Computed values

- cubic diamond (C), point defect La_C, q = -1, defect density 1×10²⁰ cm⁻³, without phonon-carrier scattering: HSE06 (partly with r2SCAN force constants) + T-matrix and Boltzmann transport (remark: the same calculation in r2SCAN missed its lab check on dopants that give free carriers; from a small supercell, whose images affect the defect strongly) average phonon-defect relaxation rate 1/τ at 4 THz, force-constant change only 2.0 ns⁻¹, average phonon-defect relaxation rate 1/τ at 6 THz, force-constant change only 14 ns⁻¹, average phonon-defect relaxation rate 1/τ at 8 THz, force-constant change only 79 ns⁻¹, average phonon-defect relaxation rate 1/τ at 12 THz, force-constant change only 380 ns⁻¹, average phonon-defect relaxation rate 1/τ at 16 THz, force-constant change only 170 ns⁻¹, average phonon-defect relaxation rate 1/τ at 24 THz, force-constant change only 140 ns⁻¹
- clean AlN(10-10), C atom (in C5H7O2; bonded to 2 C and O) of reacted acetylacetone (enol) (split into C5H7O2 (on Al and N) and H (on N)), adsorbed at an areal density of 1.08/nm²: r2SCAN+rVV10 (remark: other products may be lower) smallest bonded C–C distance 1.34 Å, upper end of the C–C bond-length range 1.49 Å, d_C-O 1.37 Å, Δz above the uppermost heavy atom of the adsorbate-free surface 2.5 Å
- reaction MoCp(CO)2(NO)* + O* → Mo(cyclo[CCHCHCHCH])(CO)2(NO)* + OH* on Mo(110): optB88-vdW//rev-vdW-DF2 (remark: the same calculation in rev-vdW-DF2 missed its lab check; a much lower path may exist; further bonds break past the saddle) Ea relative to separately adsorbed reactants 2.60 eV
- bcc Mo(110)/melt-quenched MoO2/bcc Mo(110) junction with a MoO2 thickness of about 4 Å, minimum-energy sample out of 3 small ones, bottom layer first, close-packed directions ∥: RPBE (remark: the same calculation in r2SCAN missed its lab check; a learned potential made the glass; the film has reacted with the leads) lowest unrelaxed work of separation among the cuts 1.55 J/m2, rigid W_sep at the lower Mo/MoO2 interface 3.95 J/m2, W_sep (rigid), MoO2 to upper Mo 7.00 J/m2
- the aqueous equilibrium [VOF4(H2O)]⁻ ⇌ [VOF4(OH)]²⁻ + H⁺: ωB97M-V/SMD//B3LYP-D4 with 12 explicit outer waters plus a DLPNO-CCSD(T) correction found without them (remark: the same calculation in ωB97M-V/SMD missed its lab check; the method's mean absolute error on like measurements is 1.9 log units; a large T1 diagnostic) dissociation constant (pKa, 25 °C) 7.4
- decomposition of surface-bound BH2Cl to surface-bound BH2 and chlorine adatom on Co(0001): harmonic transition-state theory on r2SCAN+rVV10//rev-vdW-DF2 (remark: the same calculation in rev-vdW-DF2 missed its lab check on barriers) 200 °C forward rate constant, log10(k/s⁻¹) 10.6, 300 °C forward rate constant, log10(k/s⁻¹) 11.1, 400 °C forward rate constant, log10(k/s⁻¹) 11.4, log10(k_rev/s⁻¹) at 300 °C, per site at unit coverages 8.0, log10 of the fraction of gas-phase collisions with the surface that lead to reaction at 300 °C 0.0
- Sn–N bond breaking by OH⁻(aq) in the Sn(OH)3-NHSn(OH)3 cluster model of an oxidized Sn nitride surface, 3 more waters included explicitly, 1 mol dm⁻³ etchant, proceeds by hydrolysis: ωB97M-V/SMD//B3LYP-D4 (remark: this method missed its lab check; includes the metal's uptake of water; the metal may hold too few waters; forms with a further bridge, which can be much lower, were left out) relative electronic energy of the pre-reactive complex (separated reactants set to zero) -245.0 kJ mol⁻¹, relative electronic energy of the Sn–N cleavage transition state (separated reactants as zero) -183.1 kJ mol⁻¹, relative electronic energy of the product complex (separated reactants set to zero) -242.5 kJ mol⁻¹
- clean Al0.5Ga0.5N(10-10), reaction NH3(g) → NH2* + H* (dissociative adsorption; NH2 goes to the Ga atom and H to the N atom) at two bonded surface atoms (bare Ga and bare N), 1.27 nm² cell: transition-state theory on r2SCAN+rVV10 (remark: this method missed its lab check on barriers; one random arrangement of the alloy; the adsorbed state is at another site) log10(k/s⁻¹) from the adsorbed state at 700 °C 7.9, log10(k/s⁻¹) from the adsorbed state at 900 °C 8.8, log10(k/s⁻¹) from the adsorbed state at 1100 °C 9.5
- amorphous indium gallium zinc oxide with an atomic ratio of In:Ga:Zn = 3:1:2, Zn atom (neighbours O at 1.94, 1.96 and 2.00 Å; H at 1.68 Å; nearest metal Zn at 3.06 Å; 1.68 Å from the defect) at an O vacancy holding one H (charge +1; as H on metal; the missing O was bonded to 3 In and 1 Zn; nearest metals Zn at 1.7 Å, In at 2.2 Å, In at 2.5 Å, In at 2.6 Å and In at 3.4 Å): r2SCAN ΔSCF (remark: not checked against measurements; a learned potential made the glass; includes a lasting rearrangement of the glass; without the cell's charged background, about 0.2 eV higher per unit of positive charge) zinc 2p core-level binding energy minus its mean value in the film without defects 0.38 eV
- bare amorphous InGaZnO4 substrate, C atom (in C9H17N2Zr; bonded to 3 H and N; one of 4 alike) of reacted ZrCp(NMe2)3 (split into C9H17N2Zr (on O and Zn) and C2H6N (on Ga)), adsorbed at an areal density of 0.86/nm²: HSE06 ΔSCF on r2SCAN+rVV10 geometries (remark: not checked against measurements; one small patch, and a learned potential made the glass; other products may be lower) XPS chemical shift of C 1s relative to carbon bonded to 3 H and N in gaseous cyclopentadienyl tris(dimethylamino)zirconium 0.76 eV
- gaseous WClBr, name: bromochlorotungsten: r2SCAN-D4//ωB97X-D3(BJ) (remark: not checked against measurements; a ground state's spin is unsure) first vertical ionization energy 8.05 eV, AIE 7.83 eV, VEA 1.49 eV
- c-Si, point defect Be_i, charge +2, Td symmetry, atom: the defect's Be, with 10 Si as neighbours: PBEsol at r2SCAN's lattice Einstein wavenumber ν̃_E in the stiffest direction with the remaining atoms held fixed (supercell of 64 sites, one k-point) 246 cm^-1
- amorphous indium gallium zinc oxide with an atomic ratio of In:Ga:Zn = 1:1:2, In atom (bonded to 4 O; 3.82 Å from the defect) at an O vacancy (charge +2; the missing O was bonded to 2 Ga and 1 Zn; nearest metals Ga at 2.1 Å, Zn at 2.4 Å, Zn at 3.1 Å, Ga at 3.2 Å and Zn at 3.5 Å): r²SCAN (remark: not checked against measurements; a learned potential made the glass; without the cell's charged background, about 0.2 eV higher per unit of positive charge; with the core hole its sign may differ) initial-state In 1s core-level binding energy shift relative to the In average in the defect-free film 0.05 eV, defect-induced initial-state shift in the In 1s binding energy of the same atom -0.02 eV
- yttrium-doped Ga0.75Sc0.25N, hexagonal BN-like polymorph with planarity enforced, 16.7% cation-site doping, 0 GPa, Ga28Sc12Y8N48 quasirandom supercell, single configuration: DFT-LDA (remark: not checked against measurements) E − Ewz 143.4 meV per formula unit
- gas-phase reaction SiCp(NMe2)3 → Si(NMe2)3 + Cp: r2SCAN-D4//PBE0-D3(BJ) (remark: not checked against measurements) DH_298 (bond dissociation enthalpy) 287.5 kJ mol⁻¹
- CaCu4In (F-43m): r²SCAN (remark: not checked against measurements) Ca s-orbital share of the PDOS at EF 2 %, Ca p contribution to the projected density of states at the Fermi level 1 %, Ca d contribution to the projected density of states at the Fermi level 5 %, Cu s-orbital share of the PDOS at EF 14 %, Cu p contribution to the projected density of states at the Fermi level 14 %, Cu d contribution to the projected density of states at the Fermi level 21 %